compound	symmetry	system	functional	remark	result
Ruddlesden-Popper Sr3Ti2O7	-	(001) film at -2% biaxial strain, space group Ccce	DFT (PBEsol)	not checked against measurements	strain energy referenced to the fully relaxed, stress-free cell 120.1 meV per formula unit; mean biaxial stress (negative if compressive) -5.9 GPa
12.5 cat.% Y + 6.25 cat.% Ce co-doped tetragonal HfO₂ (P42/nmc) with compensating O vacancies on 3.12% of O sites	-	no applied stress, one SQS realization with cell contents Hf₂₆Y₄Ce₂O₆₂	DFT-LDA	the tetragonal cell is distorted, and is tetragonal only on average	short lattice constant of the pseudocubic cell 5.067 angstrom; bpc (apc ≤ bpc ≤ cpc) 5.071 angstrom; longest edge of the pseudocubic cell 5.111 angstrom
cubic ZrN	No. 225	Cu_Zr defect, chemical potentials bounded by the elemental phases or spontaneous vacancy formation, competing compounds not considered	DFT (r2SCAN)	not checked against measurements	Cu impurity formation energy in the Zr-rich limit, referenced to bulk Cu 3.58 eV; Cu impurity formation energy in the N-rich limit, referenced to bulk Cu 1.36 eV
O vacancy with two H inside, in amorphous InGaZnO (cation ratio In:Ga:Zn = 2:1:2)	-	-	DD-PBE0	a learned potential made the glass; not checked against measurements; a larger cell would probably lower r2SCAN's barrier at some sites	site-to-site spread (one standard deviation) of the lowest elementary-hop barrier from two metal-coordinated H to one metal-coordinated H plus a hydroxyl in the 0 charge state 0.36 eV; standard deviation σ over sites of the smallest single-jump barrier from two H on metal atoms to molecular H₂ in the 0 charge state 0.41 eV